formula & space group & functional & spin magnetic moment of Hf [μ_B] & spin magnetic moment of Co [μ_B] \\
\hline
B2 HfCo & Pm-3m & PBE & 0.05 & 1.06 \\